Calculations on an adatom of Sn on free-standing monolayer 2H-MoSe2 with HSE06 hybrid DFT (remark: such sites, shapes and spins missed their lab check) yield a height of tin above the surface atomic plane of the 2D layer (charge state +1) of 2.24 Å, a Q_B(Sn) at q = +1 of 0.70 e, a net magnetic moment from spin at q = 0 of 2 Bohr magnetons, a nearest-neighbor Sn–Se distance in charge state 0 of 2.68 Å, a height of tin above the surface atomic plane of the 2D layer (charge state 0) of 2.65 Å and a Q_B(Sn) at q = 0 of 0.23 e.